the reaction SiH4* → SiH3* + H* on Mo(321) precovered with 5.4 Si per nm², 1.11 nm² cell / harmonic transition-state theory on RPBE//rev-vdW-DF2 / log10 of the reaction probability per incident gas molecule at 300 °C: 0.0
(CH3)3CNH2* → CH3C(CH2)(CH3)NH2* + H* on Ir(111) precovered with 1.9 hfac nm⁻², 1.61 nm² cell, hfac: hexafluoroacetylacetonate / harmonic transition-state theory on r2SCAN+rVV10//rev-vdW-DF2 (remark: the same calculation in rev-vdW-DF2 missed its lab check on clean surfaces' barriers; any barrier to entering the layer is left out; may be too fast, as any rise to the separated fragments isn't counted) / log10 of the unblocked reaction probability per gas-surface encounter at 300 °C (no blocking by the layer): 0.0
CH3OH* dissociation to CH2OH* and H* on Ru(0001) with 1.9 preadsorbed methylcyclopentadienyl groups per nm², A = 1.59 nm² / harmonic transition-state theory on RPBE//rev-vdW-DF2 (remark: any barrier to entering the layer is left out) / log10 of the unblocked reaction probability per gas-surface encounter at 300 °C (no blocking by the layer): -11.6
the reaction Rh(acac)3* → Rh(acac)2* + acac* on Rh(211) precovered with 5.6 O per nm², 1.78 nm² cell, acac: acetylacetonate / harmonic transition-state theory on rev-vdW-DF2 (remark: this method missed its lab check on clean surfaces' barriers; any barrier to entering the layer is left out; DFT didn't follow the whole path; may be too fast, as any rise to the separated fragments isn't counted) / log10 of the unblocked reaction probability per gas-surface encounter at 300 °C (no blocking by the layer): -3.5
Mo(PF3)6* dissociation to Mo(PF3)5* + PF3* on Si-terminated MoSi2(112) (tetragonal phase) / harmonic transition-state theory on rev-vdW-DF2 (remark: this method missed its lab check on barriers) / log10 of the reaction probability per incident gas molecule at 300 °C: -12.3
reaction Ni(iPr-amd)2* → Ni(iPr-amd)* + iPr-amd* on Al/Ni-terminated NiAl(110) precovered with 2.4 CH3 per nm², 1.64 nm² cell, iPr-amd: N,N'-diisopropylacetamidinate / harmonic transition-state theory on optB88-vdW//rev-vdW-DF2 (remark: the same calculation in rev-vdW-DF2 missed its lab check on clean surfaces' barriers; any barrier to entering the layer is left out; only an estimate, as no saddle converged; may be too fast, as any rise to the separated fragments isn't counted) / log10 of the unblocked reaction probability per gas-surface encounter at 300 °C (no blocking by the layer): 0.0
the reaction MoF5* → MoF4* + F* on Si-terminated Mo3Si(110) precovered with 17.7 Mo per nm², 1.35 nm² cell / harmonic transition-state theory on rev-vdW-DF2 (remark: this method missed its lab check on clean surfaces' barriers; may be too fast, as any rise to the separated fragments isn't counted; further bonds break past the saddle) / log10 of the reaction probability per incident gas molecule at 300 °C: 0.0
dissociation of adsorbed Si2H6 into 2 SiH3* on Si-terminated TaSi2(10-12) precovered with 7.9 CH3O nm⁻², A = 1.53 nm² / harmonic transition-state theory on rev-vdW-DF2 (remark: this method missed its lab check on clean surfaces' barriers; the layer has a lower arrangement that the search missed; the surface itself rearranges; counts from the reactant's rearranged layer; the top may be too high, as its layer is in a higher form than the reactant's; the search may have missed a lower arrangement of the layer; may include a further rebuilding of the surface; any barrier to entering the layer is left out) / log10 of the unblocked reaction probability per gas-surface encounter at 300 °C (no blocking by the layer): -19.7